DFT-PBE run on InGaSbAs (Cm) finished: mass per unit volume = 5.306 g cm⁻³, average nearest-neighbor distance = 2.601 angstrom, lattice parameter a = 16.24 angstrom, b-axis lattice constant = 4.385 angstrom, cell length c = 7.575 angstrom, angle β between the conventional lattice vectors a and c = 117.8 °
DFT-PBE run on RuCoZr2Si8 (P2/m), at 2.5 GPa finished: mass per unit volume = 4.921 g cm⁻³, average nearest-neighbor distance = 2.418 angstrom, avg. NN distance at the Zr site (8 neighbors) = 2.792 angstrom